Relaxed structures from a DFT study of the reaction O-H* + MgCp2 → O-Mg(C5H5)* + CpH (first ligand exchange) on hydroxylated monoclinic HfO2(-111), with 2.3 terminal OH, 2.3 bridging OH and 2.3 H2O per nm²

They can include metastable forms and reference structures, such as a clean host or a free molecule. Learned potentials proposed many of the starting structures, and made any amorphous part.

A slab (C10H34Hf36MgO84), relaxed in r2SCAN+rVV10 with the first 54 atoms held:
165
Lattice="11.8704 0 0 -4.9449 11.0328 0 0 0 30" pbc="T T F"
H 5.781 0.335 6.001
H 0.175 4.016 6.002
H 6.436 7.677 6
H 2.74 1.61 6.149
H 3.403 8.965 6.148
O 3.085 2.509 6.249
H 2.27 3.106 6.204
H 9.008 5.277 6.155
H 8.532 6.772 6.204
O 3.746 9.864 6.249
H 2.931 10.46 6.204
O -2.521 6.178 6.25
O 6.57 0.337 6.549
O 7.226 7.679 6.548
O 0.965 4.016 6.55
H 7.351 2.435 6.778
H 1.745 6.111 6.779
H -3.86 9.795 6.774
O 7.866 3.129 7.224
O 2.26 6.805 7.224
O -3.345 10.486 7.223
O 10.631 0.476 7.784
O 5.025 4.154 7.785
O -0.58 7.831 7.784
O 4.208 0.469 7.934
O -1.397 4.146 7.936
O 4.867 7.824 7.936
Hf 9.511 2.274 8.338
Hf 3.906 5.952 8.338
Hf -1.699 9.63 8.337
Hf 3.778 2.548 8.42
Hf -1.828 6.225 8.42
Hf 4.438 9.903 8.42
O 8.237 0.675 8.486
O 2.632 4.353 8.487
O -2.974 8.031 8.483
Hf 6.253 0.118 8.598
O 1.75 1.951 8.561
Hf 0.649 3.796 8.598
O 8.016 5.628 8.565
Hf 6.913 7.473 8.598
O 2.41 9.307 8.561
Hf 0.501 0.396 8.899
Hf 6.766 4.074 8.9
Hf 1.161 7.751 8.899
O 5.815 2.093 9.198
O 0.21 5.771 9.199
O 6.476 9.449 9.198
O -0.583 2.231 9.48
O 5.682 5.909 9.48
O 0.077 9.586 9.479
O 8.479 3.11 9.806
O 2.873 6.789 9.806
O -2.731 10.466 9.805
O 3.735 2.837 10.468
O -1.867 6.519 10.455
O 4.393 10.181 10.457
O 6.617 0.169 10.846
O 1.015 3.834 10.846
O 7.27 7.517 10.843
O 0.202 0.29 11.019
O 6.471 3.971 11.026
O 0.863 7.642 11.02
Hf 5.451 2.001 11.366
Hf -0.138 5.674 11.36
Hf 6.125 9.342 11.358
O 4.204 0.415 11.618
Hf -0.266 2.287 11.617
O -1.395 4.092 11.615
O 4.87 7.764 11.64
Hf 0.393 9.644 11.61
Hf 5.99 5.975 11.668
O 9.632 1.682 11.79
Hf 8.515 3.494 11.788
O 4.038 5.352 11.805
Hf 2.911 7.148 11.819
O -1.568 9.043 11.795
Hf -2.705 10.838 11.811
Hf 8.397 0.091 12.023
Hf -2.818 7.463 12.027
Hf 2.794 3.768 12.054
O 1.764 1.799 12.402
O 8.043 5.488 12.375
O 2.428 9.144 12.387
O 7.228 1.954 12.591
O 1.639 5.607 12.575
O -3.982 9.291 12.572
O -1.088 6.628 12.919
O 5.181 10.292 12.929
O 4.543 2.941 12.963
O -0.292 2.581 13.633
O 0.396 9.969 13.624
O 5.996 6.246 13.7
O 8.799 3.54 13.918
O -2.39 10.883 13.943
O 3.239 7.208 13.985
O 8.017 0.001 14.146
O 2.426 3.64 14.188
O -3.183 7.344 14.173
Hf 1.46 1.685 14.53
Hf 7.759 5.373 14.484
Hf 2.124 9.034 14.503
Hf 7.584 1.96 14.721
O -0.011 5.059 14.801
Hf 1.991 5.605 14.806
Hf -3.637 9.301 14.811
O 0.226 0.12 14.865
O 5.616 1.384 14.895
O 0.905 7.458 14.873
O 6.243 8.742 14.927
Hf 4.456 3.196 15.033
Hf -1.128 6.892 14.953
Hf 5.116 10.589 14.955
Hf -1.279 3.502 15.095
O 6.553 3.803 15.134
Hf -0.629 10.827 15.09
Hf 4.933 7.201 15.257
O 9.542 1.628 15.497
O 4.046 5.242 15.475
O -1.584 8.957 15.468
O 3.205 1.592 15.649
O -2.36 5.302 15.584
O 3.852 9.062 15.58
O 0.361 2.658 16.178
O 6.778 6.281 16.195
O 1.015 9.948 16.187
H 0.868 3.391 16.598
H 7.257 6.987 16.669
H 1.552 10.594 16.67
O 1.561 5.13 16.775
O 7.172 1.477 16.925
O -3.95 9.062 16.854
H 0.319 6.133 17.137
O -0.436 6.811 17.121
O 5.801 10.631 17.14
H 6.347 2.006 17.156
O 5.069 3.112 17.152
H 6.622 10.053 17.2
H 11.053 0.503 17.293
H -0.013 7.664 17.289
H 8.568 3.55 17.377
H 2.273 5.305 17.412
H -3.173 9.043 17.42
Mg 6.177 4.757 17.468
H 5.216 8.356 17.516
H 7.853 1.69 17.579
H 2.558 8.125 17.594
H 4.375 2.888 17.779
C 4.674 7.459 17.805
C 3.273 7.449 18.045
H -2.456 5.935 18.175
C 8.209 4.068 18.261
C 8.736 5.302 18.727
C 5.247 6.474 18.683
H 6.295 6.437 18.984
C 2.987 6.45 18.98
H 6.897 2.564 19.34
C 7.394 3.526 19.314
C 4.203 5.855 19.38
H 2.006 6.192 19.358
C 8.249 5.518 20.019
H 4.321 5.082 20.127
C 7.423 4.436 20.378
H 8.443 6.391 20.629
H 6.88 4.332 21.307

A slab (C10H34Hf36MgO84), relaxed in r2SCAN+rVV10 with the first 54 atoms held:
165
Lattice="11.8704 0 0 -4.9449 11.0328 0 0 0 30" pbc="T T F"
H 5.781 0.335 6.001
H 0.175 4.016 6.002
H 6.436 7.677 6
H 2.74 1.61 6.149
H 3.403 8.965 6.148
O 3.085 2.509 6.249
H 2.27 3.106 6.204
H 9.008 5.277 6.155
H 8.532 6.772 6.204
O 3.746 9.864 6.249
H 2.931 10.46 6.204
O -2.521 6.178 6.25
O 6.57 0.337 6.549
O 7.226 7.679 6.548
O 0.965 4.016 6.55
H 7.351 2.435 6.778
H 1.745 6.111 6.779
H -3.86 9.795 6.774
O 7.866 3.129 7.224
O 2.26 6.805 7.224
O -3.345 10.486 7.223
O 10.631 0.476 7.784
O 5.025 4.154 7.785
O -0.58 7.831 7.784
O 4.208 0.469 7.934
O -1.397 4.146 7.936
O 4.867 7.824 7.936
Hf 9.511 2.274 8.338
Hf 3.906 5.952 8.338
Hf -1.699 9.63 8.337
Hf 3.778 2.548 8.42
Hf -1.828 6.225 8.42
Hf 4.438 9.903 8.42
O 8.237 0.675 8.486
O 2.632 4.353 8.487
O -2.974 8.031 8.483
Hf 6.253 0.118 8.598
O 1.75 1.951 8.561
Hf 0.649 3.796 8.598
O 8.016 5.628 8.565
Hf 6.913 7.473 8.598
O 2.41 9.307 8.561
Hf 0.501 0.396 8.899
Hf 6.766 4.074 8.9
Hf 1.161 7.751 8.899
O 5.815 2.093 9.198
O 0.21 5.771 9.199
O 6.476 9.449 9.198
O -0.583 2.231 9.48
O 5.682 5.909 9.48
O 0.077 9.586 9.479
O 8.479 3.11 9.806
O 2.873 6.789 9.806
O -2.731 10.466 9.805
O 3.733 2.833 10.469
O -1.867 6.517 10.454
O 4.393 10.179 10.46
O 6.616 0.168 10.847
O 1.015 3.832 10.847
O 7.269 7.518 10.842
O 0.202 0.29 11.019
O 6.47 3.969 11.025
O 0.864 7.642 11.019
Hf 5.451 1.999 11.365
Hf -0.137 5.673 11.36
Hf 6.123 9.343 11.363
O 4.204 0.415 11.625
Hf -0.266 2.286 11.62
O -1.394 4.091 11.62
O 4.87 7.763 11.647
Hf 0.393 9.643 11.61
Hf 5.991 5.972 11.66
O 9.63 1.682 11.785
Hf 8.516 3.493 11.787
O 4.036 5.35 11.799
Hf 2.91 7.147 11.817
O -1.569 9.044 11.793
Hf -2.707 10.839 11.813
Hf 8.398 0.091 12.028
Hf -2.817 7.464 12.024
Hf 2.793 3.766 12.057
O 1.759 1.798 12.41
O 8.045 5.489 12.367
O 2.429 9.143 12.389
O 7.227 1.954 12.591
O 1.639 5.607 12.574
O -3.983 9.292 12.572
O -1.085 6.63 12.917
O 5.184 10.303 12.937
O 4.546 2.944 12.962
O -0.305 2.563 13.639
O 0.392 9.963 13.624
O 5.993 6.225 13.692
O 8.79 3.544 13.917
O -2.406 10.876 13.946
O 3.239 7.205 13.985
O 2.424 3.639 14.19
O -3.181 7.337 14.168
O 3.067 11.03 14.15
Hf 1.448 1.682 14.546
Hf 7.767 5.372 14.478
Hf 2.127 9.036 14.505
Hf 7.581 1.961 14.72
O -0.009 5.062 14.801
Hf 1.991 5.605 14.81
Hf -3.643 9.292 14.813
O 0.223 0.109 14.934
O 5.613 1.38 14.889
O 0.906 7.46 14.872
O 6.24 8.728 14.889
Hf 4.448 3.184 15.031
Hf -1.125 6.889 14.952
Hf 5.122 10.598 14.97
Hf -1.276 3.496 15.108
Hf -0.635 10.821 15.085
O 6.556 3.807 15.174
Hf 4.94 7.19 15.232
O 9.53 1.63 15.481
O 4.054 5.234 15.474
O -1.589 8.956 15.471
O 3.203 1.586 15.641
O -2.357 5.298 15.584
O 3.855 9.06 15.589
O 0.384 2.695 16.16
O 6.787 6.29 16.175
O 1.012 9.95 16.187
H 0.885 3.421 16.592
H 7.269 6.993 16.652
H 1.541 10.611 16.659
O 1.574 5.169 16.787
O -3.969 8.984 16.849
O 7.173 1.47 16.927
O 5.051 3.076 17.148
H 0.321 6.156 17.144
O -0.441 6.825 17.122
H 6.336 1.985 17.153
H 6.619 9.979 17.206
O 5.762 10.505 17.163
H -0.026 7.684 17.283
H 8.542 3.564 17.368
Mg 6.171 4.719 17.366
H 2.282 5.343 17.427
H 5.367 8.194 17.434
H -3.193 8.98 17.418
H 7.851 1.718 17.574
H 2.66 8.233 17.597
H 4.358 2.869 17.781
C 4.722 7.4 17.8
H 5.159 10.09 17.792
C 3.329 7.519 18.057
H -2.487 5.94 18.182
C 8.174 4.074 18.254
C 8.708 5.302 18.732
C 5.224 6.371 18.67
H 6.267 6.267 18.979
C 2.975 6.552 19.004
H 6.878 2.552 19.329
C 7.384 3.51 19.314
C 4.138 5.854 19.386
H 1.979 6.376 19.387
C 8.242 5.496 20.034
H 4.2 5.076 20.136
C 7.427 4.402 20.391
H 8.444 6.357 20.656
H 6.897 4.282 21.325

A slab (C10H34Hf36MgO84), relaxed in r2SCAN+rVV10 with the first 54 atoms held:
165
Lattice="11.8704 0 0 -4.9449 11.0328 0 0 0 30" pbc="T T F"
H 5.781 0.335 6.001
H 0.175 4.016 6.002
H 6.436 7.677 6
H 2.74 1.61 6.149
H 3.403 8.965 6.148
O 3.085 2.509 6.249
H 2.27 3.106 6.204
H 9.008 5.277 6.155
H 8.532 6.772 6.204
O 3.746 9.864 6.249
H 2.931 10.46 6.204
O -2.521 6.178 6.25
O 6.57 0.337 6.549
O 7.226 7.679 6.548
O 0.965 4.016 6.55
H 7.351 2.435 6.778
H 1.745 6.111 6.779
H -3.86 9.795 6.774
O 7.866 3.129 7.224
O 2.26 6.805 7.224
O -3.345 10.486 7.223
O 10.631 0.476 7.784
O 5.025 4.154 7.785
O -0.58 7.831 7.784
O 4.208 0.469 7.934
O -1.397 4.146 7.936
O 4.867 7.824 7.936
Hf 9.511 2.274 8.338
Hf 3.906 5.952 8.338
Hf -1.699 9.63 8.337
Hf 3.778 2.548 8.42
Hf -1.828 6.225 8.42
Hf 4.438 9.903 8.42
O 8.237 0.675 8.486
O 2.632 4.353 8.487
O -2.974 8.031 8.483
Hf 6.253 0.118 8.598
O 1.75 1.951 8.561
Hf 0.649 3.796 8.598
O 8.016 5.628 8.565
Hf 6.913 7.473 8.598
O 2.41 9.307 8.561
Hf 0.501 0.396 8.899
Hf 6.766 4.074 8.9
Hf 1.161 7.751 8.899
O 5.815 2.093 9.198
O 0.21 5.771 9.199
O 6.476 9.449 9.198
O -0.583 2.231 9.48
O 5.682 5.909 9.48
O 0.077 9.586 9.479
O 8.479 3.11 9.806
O 2.873 6.789 9.806
O -2.731 10.466 9.805
O 3.737 2.837 10.46
O -1.868 6.517 10.452
O 4.4 10.212 10.458
O 6.61 0.163 10.846
O 1.017 3.829 10.836
O 7.278 7.522 10.835
O 0.207 0.291 11.021
O 6.468 3.969 11.021
O 0.862 7.651 11.023
Hf -0.133 5.663 11.342
Hf 5.463 1.992 11.362
Hf 6.115 9.355 11.358
O 4.206 0.409 11.627
Hf -0.265 2.288 11.614
O -1.398 4.089 11.604
Hf 5.998 5.971 11.614
O 4.864 7.772 11.593
Hf 0.388 9.653 11.656
O 9.647 1.686 11.81
Hf 8.507 3.484 11.812
O 4.044 5.361 11.812
Hf 2.902 7.166 11.803
O -1.571 9.029 11.81
Hf -2.694 10.83 11.818
Hf 8.388 0.112 12.038
Hf 2.793 3.779 12.038
Hf -2.827 7.451 12.02
O 1.777 1.787 12.403
O 8.033 5.482 12.391
O 2.431 9.172 12.377
O 7.231 1.938 12.574
O 1.629 5.617 12.555
O -3.985 9.297 12.581
O 4.52 2.926 12.94
O -1.089 6.591 12.912
O 5.172 10.288 12.939
O -0.249 2.642 13.625
O 6.03 6.346 13.625
O 0.376 9.952 13.69
O 8.826 3.537 13.946
O 3.246 7.224 13.927
O -2.352 10.854 13.993
O 2.419 3.691 14.163
O -3.148 7.367 14.154
O 3.095 11.031 14.19
Hf 1.484 1.698 14.511
Hf 7.741 5.383 14.525
Hf 2.158 9.047 14.49
Hf 7.592 1.965 14.831
Hf 2 5.645 14.791
O 0.901 7.472 14.79
Hf -3.639 9.308 14.791
O 0.244 0.133 14.87
O 6.497 3.806 14.856
O 0.012 5.079 14.913
Hf -1.112 6.87 14.906
O 6.264 8.78 14.899
O 5.621 1.376 14.956
Hf 4.483 3.257 14.968
Hf 5.128 10.579 14.97
Hf -1.278 3.491 15.087
Hf 4.998 7.169 15.106
Hf -0.621 10.871 15.234
O 9.645 1.617 15.475
O 4.013 5.303 15.452
O 3.223 1.692 15.56
O -2.359 5.317 15.592
O -1.625 8.907 15.631
O 3.895 8.976 15.637
O 6.68 6.357 16.113
O 0.387 2.65 16.196
O 1.119 9.855 16.171
H 0.885 3.363 16.631
H 1.623 10.397 16.79
O 7.31 1.918 16.885
O 1.659 5.48 16.855
H 0.292 7.96 16.89
O -3.886 9.028 16.895
H 6.884 6.06 17.037
O -0.285 7.208 17.134
H 7.366 8.326 17.148
H 11.045 0.611 17.234
H 5.985 2.712 17.205
O 5.078 3.172 17.162
O 5.817 10.719 17.171
H 0.388 6.458 17.26
H 6.651 10.193 17.258
H 4.856 0.719 17.359
H 2.448 5.476 17.405
H 8.07 1.978 17.469
H 2.241 1.392 17.703
Mg -2.11 8.576 17.697
C 4.079 0.118 17.831
H 4.495 2.679 17.754
C 2.787 0.607 18.202
H -2.178 4.898 18.349
H 7.049 4.472 18.4
C 7.557 5.383 18.694
C 8.936 5.6 18.673
H 0.431 9.618 18.838
C -0.53 10.108 18.754
C 6.936 6.539 19.249
C -2.676 6.891 19.206
C -2.619 10.884 19.274
H 5.874 6.669 19.415
H -1.711 7.179 19.613
C 7.934 7.451 19.589
C -1.612 9.951 19.633
H -3.588 10.972 19.743
H 7.78 8.402 20.08
H -1.66 9.262 20.464

A slab (C10H34Hf36MgO84), relaxed in r2SCAN+rVV10 with the first 54 atoms held:
165
Lattice="11.8704 0 0 -4.9449 11.0328 0 0 0 30" pbc="T T F"
H 5.781 0.335 6.001
H 0.175 4.016 6.002
H 6.436 7.677 6
H 2.74 1.61 6.149
H 3.403 8.965 6.148
O 3.085 2.509 6.249
H 2.27 3.106 6.204
H 9.008 5.277 6.155
O -2.521 6.178 6.25
H 8.532 6.772 6.204
O 3.746 9.864 6.249
H 2.93 10.46 6.204
O 6.57 0.337 6.549
O 7.226 7.679 6.548
O 0.964 4.016 6.55
H 7.351 2.435 6.778
H 1.745 6.111 6.779
H -3.86 9.795 6.774
O 7.866 3.129 7.224
O 2.26 6.805 7.224
O -3.345 10.486 7.223
O 10.631 0.476 7.784
O 5.026 4.154 7.785
O -0.58 7.831 7.784
O 4.208 0.469 7.934
O -1.398 4.146 7.936
O 4.867 7.824 7.936
Hf 9.511 2.274 8.338
Hf 3.906 5.952 8.338
Hf -1.699 9.63 8.337
Hf 3.778 2.548 8.42
Hf -1.828 6.225 8.42
Hf 4.438 9.903 8.42
O 8.237 0.675 8.486
O 2.632 4.353 8.487
O -2.974 8.031 8.483
Hf 6.253 0.118 8.598
O 1.75 1.951 8.561
Hf 0.649 3.796 8.598
O 8.016 5.628 8.565
Hf 6.913 7.473 8.598
O 2.41 9.307 8.561
Hf 0.501 0.396 8.9
Hf 6.766 4.074 8.9
Hf 1.161 7.751 8.899
O 5.815 2.093 9.198
O 0.21 5.771 9.199
O 6.476 9.449 9.198
O -0.583 2.231 9.48
O 5.682 5.909 9.48
O 0.077 9.586 9.479
O 8.479 3.11 9.806
O 2.873 6.789 9.806
O -2.731 10.466 9.805
O 3.738 2.846 10.46
O -1.867 6.522 10.459
O 4.398 10.201 10.459
O 6.619 0.161 10.84
O 1.012 3.841 10.84
O 7.278 7.514 10.839
O 0.204 0.295 11.023
O 6.471 3.969 11.022
O 0.864 7.646 11.021
Hf 5.462 1.994 11.36
Hf -0.143 5.669 11.357
Hf 6.121 9.35 11.36
O 4.207 0.415 11.609
Hf -0.268 2.296 11.635
O -1.399 4.091 11.608
Hf 5.999 5.968 11.616
O 4.866 7.767 11.608
Hf 0.396 9.646 11.615
O 9.646 1.681 11.816
Hf 8.513 3.482 11.813
O 4.039 5.361 11.807
Hf 2.903 7.16 11.81
O -1.565 9.038 11.807
Hf -2.703 10.842 11.806
Hf 8.394 0.098 12.039
Hf 2.787 3.78 12.039
Hf -2.818 7.46 12.033
O 1.769 1.809 12.393
O 8.037 5.478 12.396
O 2.433 9.155 12.395
O 7.236 1.938 12.575
O 1.624 5.613 12.579
O -3.98 9.296 12.566
O 4.519 2.936 12.938
O -1.088 6.604 12.938
O 5.174 10.277 12.941
O 6.012 6.309 13.631
O 0.41 9.983 13.626
O -0.261 2.644 13.655
O 3.229 7.21 13.942
O -2.376 10.891 13.936
O 8.844 3.54 13.961
O 2.439 3.677 14.188
O -3.178 7.365 14.171
O 3.09 11.022 14.183
Hf 1.481 1.695 14.517
Hf 7.746 5.377 14.515
Hf 2.142 9.051 14.523
Hf 7.599 1.955 14.8
Hf 1.989 5.638 14.808
Hf -3.619 9.322 14.797
O 0.235 0.131 14.867
O 5.606 1.408 14.87
O 6.512 3.812 14.892
O 0.9 7.49 14.861
O 6.268 8.759 14.907
Hf 4.475 3.217 14.971
O 0.003 5.086 14.95
Hf -1.134 6.911 14.959
Hf 5.129 10.574 14.976
Hf 4.991 7.171 15.099
Hf -0.61 10.854 15.089
Hf -1.279 3.492 15.164
O 9.638 1.599 15.48
O 4.034 5.293 15.495
O -1.576 8.977 15.483
O 3.231 1.62 15.629
O -2.387 5.346 15.602
O 3.879 8.97 15.633
O 0.466 2.633 16.168
O 6.664 6.341 16.205
O 1.045 10.013 16.193
H 0.978 3.329 16.613
H 7.17 7.076 16.6
H 1.562 10.73 16.61
O 7.231 1.598 16.824
O 1.677 5.43 16.874
O -3.939 9.051 16.851
H 5.969 2.565 17.172
O 5.175 3.197 17.164
H 5.563 4.08 17.248
H 0.408 6.409 17.194
O -0.426 6.979 17.167
H -0.105 7.892 17.214
H 6.625 10.002 17.204
O 5.785 10.557 17.168
H 10.997 0.438 17.341
H 7.998 1.668 17.404
H 2.487 5.441 17.392
H -3.132 9.053 17.372
H -0.89 4.521 17.529
H 8.361 4.936 17.907
C -1.567 3.848 18.045
C 8.934 4.12 18.324
H -0.204 2.247 18.79
C -1.187 2.694 18.786
C 8.475 3.138 19.23
C 9.555 2.252 19.51
H 7.467 3.044 19.609
H 9.509 1.378 20.144
H 0.127 6.77 20.226
Mg -1.735 4.4 20.288
H -2.435 7.284 20.844
C -0.475 6.224 20.938
C -1.829 6.492 21.259
H 0.931 4.664 21.695
C -0.054 5.108 21.705
C -2.247 5.543 22.227
C -1.15 4.686 22.503
H 8.647 5.492 22.687
H -1.143 3.871 23.211

A slab (H24Hf36O84), relaxed in r2SCAN+rVV10 with the first 54 atoms held:
144
Lattice="11.8704 0 0 -4.9449 11.0328 0 0 0 30" pbc="T T F"
H 5.781 0.335 6.001
H 0.175 4.016 6.002
H 6.436 7.677 6
H 2.74 1.61 6.149
H 3.403 8.965 6.148
O 3.085 2.509 6.249
H 2.27 3.106 6.204
H 9.008 5.277 6.155
H 8.532 6.772 6.204
O 3.746 9.864 6.249
H 2.93 10.46 6.204
O -2.521 6.178 6.25
O 6.57 0.337 6.549
O 7.226 7.679 6.548
O 0.964 4.016 6.55
H 7.351 2.435 6.778
H 1.745 6.111 6.779
H -3.86 9.795 6.774
O 7.866 3.129 7.224
O 2.26 6.805 7.224
O -3.345 10.486 7.223
O 10.631 0.476 7.784
O 5.026 4.154 7.785
O -0.58 7.831 7.784
O 4.208 0.469 7.934
O -1.398 4.146 7.936
O 4.867 7.824 7.936
Hf 9.511 2.274 8.338
Hf 3.906 5.952 8.338
Hf -1.699 9.63 8.337
Hf 3.778 2.548 8.42
Hf -1.828 6.225 8.42
Hf 4.438 9.903 8.42
O 8.237 0.675 8.486
O 2.632 4.353 8.487
O -2.974 8.031 8.483
Hf 6.253 0.118 8.598
O 1.75 1.951 8.561
Hf 0.649 3.796 8.598
O 8.016 5.628 8.565
Hf 6.913 7.473 8.598
O 2.41 9.307 8.561
Hf 0.501 0.396 8.9
Hf 6.766 4.074 8.9
Hf 1.161 7.751 8.899
O 5.815 2.093 9.198
O 0.21 5.771 9.199
O 6.476 9.449 9.198
O -0.583 2.231 9.48
O 5.682 5.909 9.48
O 0.077 9.586 9.479
O 8.479 3.11 9.806
O 2.873 6.789 9.806
O -2.731 10.466 9.805
O 3.739 2.848 10.46
O -1.866 6.527 10.46
O 4.399 10.204 10.46
O 6.619 0.161 10.839
O 1.014 3.839 10.839
O 7.279 7.517 10.839
O 0.206 0.292 11.022
O 6.47 3.97 11.022
O 0.865 7.648 11.022
Hf 5.461 1.994 11.361
Hf -0.144 5.672 11.361
Hf 6.122 9.349 11.361
O 4.206 0.414 11.605
Hf -0.264 2.293 11.618
O -1.399 4.092 11.606
Hf 6.001 5.97 11.619
O 4.866 7.769 11.606
Hf 0.396 9.648 11.618
O 9.647 1.683 11.815
Hf 8.509 3.485 11.81
O 4.042 5.361 11.815
Hf 2.904 7.163 11.81
O -1.563 9.039 11.815
Hf -2.701 10.84 11.81
Hf 8.393 0.101 12.041
Hf 2.788 3.779 12.04
Hf -2.817 7.457 12.041
O 1.772 1.805 12.398
O 8.037 5.482 12.398
O 2.432 9.16 12.398
O 7.232 1.937 12.573
O 1.627 5.615 12.573
O -3.978 9.292 12.573
O 4.513 2.925 12.942
O -1.092 6.604 12.943
O 5.173 10.28 12.942
O -0.246 2.645 13.631
O 6.02 6.323 13.631
O 0.414 10 13.631
O 8.834 3.542 13.943
O 3.229 7.22 13.943
O -2.376 10.898 13.943
O 8.038 0 14.191
O 2.433 3.677 14.191
O -3.172 7.355 14.192
Hf 1.482 1.701 14.526
Hf 7.747 5.378 14.526
Hf 2.142 9.056 14.526
Hf 7.597 1.968 14.805
Hf 1.991 5.645 14.804
Hf -3.614 9.323 14.805
O 0.237 0.141 14.865
O 5.61 1.414 14.909
O 6.502 3.819 14.864
O 0.004 5.092 14.909
O 0.898 7.496 14.866
O 6.27 8.77 14.91
Hf 4.471 3.226 14.977
Hf -1.134 6.903 14.977
Hf 5.132 10.581 14.977
Hf -1.271 3.502 15.098
Hf 4.994 7.179 15.098
Hf -0.61 10.857 15.098
O 9.64 1.622 15.481
O 4.035 5.3 15.481
O -1.57 8.977 15.482
O 3.223 1.625 15.636
O 9.487 5.303 15.636
O 3.883 8.98 15.636
O 0.387 2.657 16.198
O 6.652 6.332 16.199
O 1.047 10.012 16.198
H 0.902 3.361 16.633
H 7.167 7.033 16.636
H 1.562 10.713 16.635
O 1.666 5.384 16.85
O 7.271 1.711 16.85
O -3.939 9.068 16.851
H 5.965 2.641 17.202
O 5.157 3.245 17.159
H 0.36 6.318 17.203
O -0.449 6.92 17.16
H 6.625 9.997 17.202
O 5.817 10.599 17.159
H 11.113 0.462 17.268
H 5.511 4.14 17.266
H -0.099 7.815 17.271
H 8.062 1.708 17.397
H 2.458 5.379 17.394
H -3.148 9.066 17.398

A slab (C5H28Hf36MgO84), relaxed in r2SCAN+rVV10 with the first 54 atoms held:
154
Lattice="11.8704 0 0 -4.9449 11.0328 0 0 0 30" pbc="T T F"
H 5.781 0.335 6.001
H 0.175 4.016 6.002
H 6.436 7.677 6
H 2.74 1.61 6.149
H 3.403 8.965 6.148
O 3.085 2.509 6.249
H 2.27 3.106 6.204
H 9.008 5.277 6.155
H 8.532 6.772 6.204
O 3.746 9.864 6.249
H 2.931 10.46 6.204
O -2.521 6.178 6.25
O 6.57 0.337 6.549
O 7.226 7.679 6.548
O 0.965 4.016 6.55
H 7.351 2.435 6.778
H 1.745 6.111 6.779
H -3.86 9.795 6.774
O 7.866 3.129 7.224
O 2.26 6.805 7.224
O -3.345 10.486 7.223
O 10.631 0.476 7.784
O 5.025 4.154 7.785
O -0.58 7.831 7.784
O 4.208 0.469 7.934
O -1.397 4.146 7.936
O 4.867 7.824 7.936
Hf 9.511 2.274 8.338
Hf 3.906 5.952 8.338
Hf -1.699 9.63 8.337
Hf 3.778 2.548 8.42
Hf -1.828 6.225 8.42
Hf 4.438 9.903 8.42
O 8.237 0.675 8.486
O 2.632 4.353 8.487
O -2.974 8.031 8.483
Hf 6.253 0.118 8.598
O 1.75 1.951 8.561
Hf 0.649 3.796 8.598
O 8.016 5.628 8.565
Hf 6.913 7.473 8.598
O 2.41 9.307 8.561
Hf 0.501 0.396 8.899
Hf 6.766 4.074 8.9
Hf 1.161 7.751 8.899
O 5.815 2.093 9.198
O 0.21 5.771 9.199
O 6.476 9.449 9.198
O -0.583 2.231 9.48
O 5.682 5.909 9.48
O 0.077 9.586 9.479
O 8.479 3.11 9.806
O 2.873 6.789 9.806
O -2.731 10.466 9.805
O 3.743 2.866 10.458
O -1.854 6.545 10.464
O 4.403 10.218 10.454
O 6.623 0.164 10.835
O 1.018 3.858 10.839
O 7.287 7.514 10.842
O 0.201 0.299 11.022
O 6.47 3.973 11.023
O 0.867 7.644 11.028
Hf 5.462 1.998 11.356
Hf -0.144 5.675 11.373
Hf 6.124 9.35 11.354
O -1.41 4.089 11.549
O 4.204 0.416 11.575
Hf -0.268 2.31 11.622
Hf 6.003 5.977 11.615
O 4.86 7.77 11.58
Hf 0.4 9.651 11.615
Hf 8.513 3.489 11.811
O 4.04 5.368 11.829
Hf 2.902 7.165 11.815
O -1.55 9.035 11.843
Hf -2.701 10.849 11.798
O 9.66 1.685 11.855
Hf 8.392 0.101 12.037
Hf 2.785 3.79 12.04
Hf -2.802 7.447 12.048
O 1.762 1.828 12.364
O 8.04 5.484 12.391
O 2.437 9.162 12.394
O 7.233 1.942 12.569
O 1.619 5.615 12.616
O -3.969 9.295 12.552
O 4.498 2.912 12.94
O 5.152 10.247 12.931
O -1.098 6.52 12.981
O -0.202 2.804 13.636
O 6.036 6.369 13.618
O 0.447 10.054 13.614
O 8.861 3.551 13.945
O -2.357 10.947 13.907
O 3.24 7.238 13.951
O 8.045 0.013 14.192
O 2.438 3.703 14.211
O -3.178 7.382 14.194
Hf 1.509 1.714 14.484
Hf 7.764 5.396 14.509
Hf 2.142 9.068 14.525
O 0.22 0.154 14.695
Hf 7.611 1.988 14.795
O 6.511 3.84 14.822
Hf 2.033 5.669 14.838
O 0.884 7.497 14.794
Hf -3.612 9.363 14.759
O 5.631 1.442 14.92
O 6.282 8.791 14.932
Hf 4.49 3.241 14.968
Hf -1.149 6.992 15.042
Hf 5.136 10.594 14.958
Hf 5.014 7.209 15.093
Hf -0.6 10.896 15.074
Hf -1.27 3.494 15.159
O 0.084 5.102 15.395
O 4.071 5.307 15.445
O -1.569 9.045 15.379
O 9.648 1.636 15.461
O 3.231 1.642 15.629
O -2.374 5.321 15.592
O 3.888 9 15.634
O 0.392 2.422 16.142
O 6.659 6.335 16.199
O 1.033 10.013 16.186
H 7.182 7.024 16.64
H 1.554 10.686 16.655
O 7.296 1.801 16.849
O -3.873 9.196 16.818
H 0.849 2.871 16.862
O 1.986 5.769 16.961
H 11.208 0.584 17.123
O 5.182 3.294 17.144
O -0.753 7.155 17.109
O 5.897 10.718 17.097
H 5.995 2.69 17.19
H 5.542 4.189 17.233
H 6.701 10.111 17.167
H -0.335 8.007 17.266
H -3.073 9.139 17.348
H 8.062 1.795 17.429
H 2.831 5.609 17.384
Mg 0.131 5.482 17.533
H 10.149 2.831 17.688
C -1.235 3.606 18.274
H 9.049 5.147 18.509
H 0.74 2.655 18.792
C -1.857 4.761 18.805
C 0.055 3.488 18.88
C -0.963 5.364 19.706
C 0.215 4.58 19.757
H -1.132 6.289 20.237
H 1.082 4.77 20.374
